Computed values

rock-salt LaSb (space group Fm-3m)
functional: PBEsol
remark: doubtful
density of states within about 0.2 eV of the Fermi level: 0.151 states/eV per atom

Ru-Rh-Co compound RuRhCo$_{2}$ (space group #156), -1.5% equibiaxial strain in (0001)
functional: PW91
density of states within about 0.2 eV of the Fermi level: 1.038 states/eV per atom
mean Fermi velocity: 3.735 10⁵ m/s
spin polarisation near the Fermi level: -6.77 %
largest spin moment on one atom: 1.679 μB

AgLaO$_{2}$ (silver lanthanum oxide) (space group #166)
functional: HSE06@PBE
computed smallest direct gap: 4.182 eV

dhcp palladium
functional: PBEsol
density: 12.14 g/cm³
mean distance to the nearest neighbour: 2.735 Å
lattice constant a: 2.735 Å
lattice constant c: 8.988 Å
mean distance from the Pd site to its 12 nearest neighbours: 2.741 Å
experiment: Pd (cubic, Fm-3m): density = 12 g/cm³ (293 K)